Q: What does r²SCAN give for HfB2 in P6/mmm (AlB2-type, uniaxial tension along [2-1-10], other stress components relaxed)?
A: The volumetric strain at a tensile strain of 1% is 0.7 %, the volumetric strain at a tensile strain of 2.5% is 1.7 %, the volumetric strain at a tensile strain of 5% is 3.5 %, the volumetric strain at a tensile strain of 7.5% is 5.3 % and the volumetric strain at a tensile strain of 10% is 7.1 %.